DFT results

formula, space group, method, B0 [GPa]
Ca2PbSnO6, P4/mmm, MACE-MPA-0 (machine-learned potential), 140